CaO3 in Aea2 was studied in r²SCAN, where its CBM effective mass equals 1.47 m0.